{"compound": "Rb3TlCe3S8", "space_group": "R-3m", "method": "HSE06", "max. abs. magnetic moment per Ce atom (within atomic spheres) [μB]": 0.98}